| crystal | space group | theory | energy relative to the P3m1 structure [meV/atom] |
|---|---|---|---|
| SiSn | F-43m | LDA | -7.89 |